DFT results

According to PBEsol0, ordered Ba0.25Sr0.75ZrO3 [Pm, #6] (remark: doubtful: it includes the strain energy of another functional's geometry) has a mixing energy relative to SrZrO3 and BaZrO3 in the Pnma structure of 8.513 meV/atom.